Computed values

When Mn substituting for Ni at the (110) twin boundary in MnP-type NiSi (substituting for Ni 2.9 Å from the boundary plane, one solute atom per 0.68 nm²) is calculated with r²SCAN (remark: not checked against measurements), the solute binding energy relative to a substitutional site in bulk NiSi, negative if bound is -0.06 eV.